Simulation summary

We ran PET-OMAD-S (machine-learned potential) on TaSi2CGe2 (space group P3m1) and found that its lowest optical phonon at the zone centre (negative if imaginary) is -61.13 cm⁻¹.

We ran SevenNet-l3i5 (machine-learned potential) on ordered Mg$_{0.5}$Zn$_{0.5}$Se (space group P3m1) and found that its lowest optical phonon at the zone centre (negative if imaginary) is 38.82 cm⁻¹.

When O$_{4}$PbSi (space group I$\bar{4}$) is calculated with DFT (PBE), the lowest optical phonon at the zone centre (negative if imaginary) is 115.2 cm⁻¹.

We ran LAK on As$_{2}$In$_{3}$P (space group I$\bar{4}$m2) and found that its lowest optical phonon at the zone centre (negative if imaginary) is -128.3 cm⁻¹.